Simulation summary

1. oxidation of the Si–Si bond in the silicon cluster model SiH(SiH3)2–SiH3 by aqueous peracetic acid, one-step oxidation pathway at c_etchant = 1 M, model with 3 additional explicit H₂O: LC-ωPBE-D3(BJ)/SMD//B3LYP-D4 (remark: this method missed its lab check) Gibbs energy barrier at 25 °C (largest rise from the reactants or any minimum reached first) 125.2 kJ/mol, log10 of the Eyring rate per bond in s⁻¹ (25 °C, 1 mol/L of etchant) -9.1
2. Pd2In3 intermetallic [P-3m1], relaxed using the r2SCAN functional: r2SCAN + SOC product ρλ of resistivity and mean free path (constant mean free path, along a) 13.3 ×10⁻¹⁶ Ω m², product ρλ of resistivity and mean free path (constant mean free path, along c) 19.7 ×10⁻¹⁶ Ω m², product ρλ of resistivity and mean free path (constant mean free path, from the conductivity's mean over directions) 14.9 ×10⁻¹⁶ Ω m²
3. surface reaction SiBr3CH3(ad) → SiBr3(ad) + CH3(ad) on Si-terminated TiSi2(021) (C49 phase, axis order a < c < b): harmonic transition-state theory on rev-vdW-DF2 (remark: this method missed its lab check on barriers) log10 of the forward rate constant in s⁻¹ (200 °C) -3.7, log10 of the forward rate constant in s⁻¹ (300 °C) -0.7, log10 of the forward rate constant in s⁻¹ (400 °C) 1.4, log10 of the backward rate constant in s⁻¹ (300 °C, per site at unit coverages) -7.6, log10 of the reaction probability per collision from the gas (300 °C) -14.0
4. the aqueous cleavage of the Si-N bond of Si(NH2)2F-NHSiH3 (a cluster model of silicon nitride) by HF, 2 further explicit waters, etchant at 1 mol/L, associative path: ωB97M-V/SMD//B3LYP-D4 (remark: this method missed its lab check; in ωB97M-V/SMD it lies below a neighboring minimum, so is no barrier from that side) Gibbs energy of the first transition state relative to the separated reactants (Si-F forms, 25 °C) 22.2 kJ/mol, Gibbs energy of the third transition state relative to the separated reactants (H transfer, 25 °C) -32.5 kJ/mol
5. the gas-phase dissociative ionization e⁻ + AlFCl → AlF⁺ + Cl + 2 e⁻: B2GP-PLYP-D3(BJ)//ωB97X-D3(BJ) (remark: not checked against measurements) thermochemical threshold energy at 0 K 12.46 eV
6. reaction cyclo[C(CH2CH3)CHCH(O)CHCHCH]* → PhEt* + O* on Mo(111), PhEt: ethylbenzene: harmonic transition-state theory on RPBE//rev-vdW-DF2 log10 of the forward rate constant in s⁻¹ (200 °C) 10.2, log10 of the forward rate constant in s⁻¹ (300 °C) 10.7, log10 of the forward rate constant in s⁻¹ (400 °C) 11.1, log10 of the backward rate constant in s⁻¹ (300 °C, per site at unit coverages) 1.7
7. bare W(110), reaction C3H9Si* + H2O → C3H10OSi + H* at a full inhibitor layer of chlorotrimethylsilane (bound by SiMe3Cl → SiC3H9* + Cl*; 2.0 per nm²), 1.48 nm² cell, gas at 10 Pa: transition-state theory on optB88-vdW//r2SCAN+rVV10 (remark: r2SCAN+rVV10 missed its lab check on layers' densities and losses; a higher saddle may lie on the way; with estimated vibrations) log10 of the reverse rate constant in s⁻¹ (250 °C) -2.5, log10 of the reaction probability per collision (250 °C) -4.6
8. α-Al2O3, complex formed by Cl incorporated on the O sublattice and N incorporated on the O sublattice, charge state 0, C1 symmetry: HSE06 at r2SCAN's lattice mean distance from N to 3 Al neighbours (for the defect's N) 1.851 Å